Calculated properties

## Ga2Si2O7 (P21/c), P on Si's site
r²SCAN with HSE06 band edges results
emission bandwidth at 300 K for hole capture by a center of charge 0: 0.89 eV